Computed values

| crystal | symmetry | system | functional | result |
|---|---|---|---|---|
| Cd$_2$SSe | I-42d | - | PET-OMat-S+D3(BJ) (machine-learned potential) | G$_{VRH}$ 15.23 GPa; E$_{VRH}$ 41.76 GPa; elastic tensor component C$_{11}$ 65.19 GPa; elastic tensor component C$_{12}$ 48.38 GPa; elastic tensor component C$_{13}$ 48.36 GPa; elastic tensor component C$_{33}$ 64.98 GPa |
| Ga6Al4As3NP6 | C2 | - | PET-OMAD-S (machine-learned potential) | enthalpy of formation -0.43 eV atom⁻¹ |
| K5H3F2 | C2/m | (010) surface, 3.8 Å film | DFT (r2SCAN) | valence band maximum below the vacuum level 3.58 eV |
| Mg3Y3Pd2Au | - | (10-10) film, about 13 Å thick (on the ordered crystal's own axes) | DFT (LDA) | work function 3.37 eV |